Calculated properties

Task: estimate the ωB97M-V/SMD//B3LYP-D4 with no outer waters result for aqueous [TeO2F2]²⁻ (seesaw, singlet).
Answer: intrinsic atomic orbital partial charge on tellurium 1.99 e, ⟨q_IAO⟩ of the F ligands -0.77 e and avg. O(oxo) IAO charge -1.23 e